First-principles data

According to PBE, a sheet of WS2 has an ionization potential of 5.71 eV.

At the SevenNet-0 (machine-learned potential) level, Rb2ZnSeSO6 [R-3m] shows a lowest Γ-point phonon frequency excluding acoustic modes (imaginary reported as negative) of 38.68 1/cm.

According to LDA, Ru2Ni2Cu3Al7 [P4mm] has a computed E_g of 0.00 eV.

According to PBE, an atomically thin sheet of Ge2SSe (+1% in-plane biaxial strain) (remark: doubtful: it relaxed to a cell whose proportions differ from the given one's by over 8%; without LO-TO splitting) has a maximum zone-center phonon frequency (no LO-TO splitting) of 301 1/cm.

According to PBE+D3(BJ), In2GeSiO7 [Cm] (remark: doubtful: it includes the strain energy of another functional's geometry) has an E_form of -1.97 eV atom⁻¹.

At the WC level, Ta6AuPd [Pm-3] shows a computed E_g of 0.00 eV.

At the LDA level, diamond cubic tin shows a density of states within about 0.2 eV of the Fermi energy of 0.061 states/eV per atom.

At the PBEsol level, CuIn2PS2 [I-4m2] (at 4.5 GPa) shows a volume of 21.1 A^3/atom.

According to r²SCAN, LaRu2BiO6 [R32] has a magnetization M of 0.20 μB per atom.

According to PBEsol, AuInCr4S8 [F-43m] (NM calculation) has a volume of 16.9 A^3/atom.

At the PET-OMat-S (machine-learned potential) level, Pt2Ni2GeSi3 [Pm] (-1.5% uniaxial strain along [100]) shows a volume of 14.1 A^3/atom.

According to PBE+D3(BJ), BiSb3Te6 [Cm] ((001)-plane biaxial strain: +1%) has a unit-cell edge length a of 15.37 Å, a b of 4.297 Å, a c lattice constant of 9.570 Å, a mass density of 7.061 g/cm³, a mean nearest-neighbour distance of 2.918 Å and a shortest bond length from Sb to its first coordination sphere of 2.879 Å.